Ge(111) with mixed As/CN/P termination (1/3 ML each) under +0.5% strain by PBEsol -> energy change upon grafting 0.299 eV per site
CN on the Si face of 3C-SiC(111) at −1.03% strain by VASP (PBE) -> energy change upon grafting 0.467 eV per site, ionization potential 10.5 eV, electron affinity (E_vac − EC) 9.21 eV
Si(111) with an overlayer of F by VASP (PBE) -> energy change upon grafting -0.843 eV per site
1:1:1 Cl/F/H-terminated diamond (111) surface (ε = +2%) by PBEsol -> energy change upon grafting 0.815 eV per site